one Br atom on a suspended h-BN monolayer with a V_B whose 3 rim atoms are O-substituted
functional: r2SCAN+rVV10
remark: barely checked against measurements
binding energy at the most stable site (relative to the free atom, positive if bound): 0.52 eV
energy relative to ½ Br₂, at its deepest site: 0.64 eV
ΔE_trap at the deepest site (relative to a pristine-sheet adatom, negative if trapped): 0.00 eV